Computed values

When the (0001) surface of hexagonal La2O3 in P-3m1 (6.2 Å film) is calculated with HSE06@PBE, the CBM depth below vacuum is 1.36 eV. In experiments on La2O3 (P-3m1), the electron affinity is 1.9 eV. When a (112̄0)-oriented surface of Pb₂SSe in P3m1 (6.3 Å thick film) is calculated with HSE06, the CBM depth below vacuum is 3.94 eV. We ran HSE06 on a 2D form of 2H-tin disulfide (3L) and found that its CBM depth below vacuum is 4.97 eV. When SnS2 (P-3m1) is measured, the electron affinity is 4.24 eV. When a sheet of Hf2Zr2P4ICl3 is calculated with r2SCAN (remark: doubtful), the CBM depth below vacuum is 4.43 eV. We ran r2SCAN on a (001)-oriented surface of sodium magnesium fluoride in Pnma (8.0 Å thick film) and found that its CBM depth below vacuum is 1.67 eV. We ran LDA on a (110)-oriented surface of PbSnTe₂ in P4/mmm (6.4 Å thick film) and found that its CBM depth below vacuum is 3.71 eV. When a (112̄0)-oriented surface of NaSbTe₂ in P3m1 (15.6 Å thick film) is calculated with optB86b-vdW (remark: doubtful: the cells may differ in a second way, such as a distortion that only some of them made, so their differences needn't come from the stated change), the CBM depth below vacuum is 4.32 eV. When a (101̄0)-oriented surface of 2H-silicon carbide (H-terminated 16.1 Å slab) is calculated with HSE06@PBE, the CBM depth below vacuum is 1.98 eV. When a (112̄0)-oriented surface of zinc silicon nitride in R3̄m (5.6 Å thick film) is calculated with LDA, the CBM depth below vacuum is 4.22 eV. When a (112̄0)-oriented surface of SnSi₃ in P3m1 (H-terminated 8.0 Å slab) is calculated with PBEsol, the CBM depth below vacuum is 3.30 eV. We ran PBE on the (001) surface of LaLuO3 in Pnma (8.7 Å film) and found that its CBM depth below vacuum is 2.01 eV. We ran PBE+D3(BJ) on a 2D form of Hf₂TiSnS₈ in Pm (layer number N = 1) and found that its CBM depth below vacuum is 5.68 eV. When the (11-20) surface of Ca2NF in R-3m (5.3 Å film) is calculated with PBE+D3, the CBM depth below vacuum is 2.36 eV. We ran PBE+D3(BJ) on a (112̄0)-oriented surface of WZ gallium arsenide (10.2 Å thick film) and found that its CBM depth below vacuum is 3.83 eV. As measured, GaAs (F-43m) has an electron affinity of 4.07 eV (p-type). We ran r2SCAN+D3(BJ)-ATM on a neutral Se vacancy in a sheet of Sn2S3Se (36-atom cell) and found that its CBM depth below vacuum is 5.12 eV. When a (112̄0)-oriented surface of Cd₂Zn₂S₃Te in P3m1 (8.1 Å thick film) is calculated with PBEsol, the CBM depth below vacuum is 3.91 eV.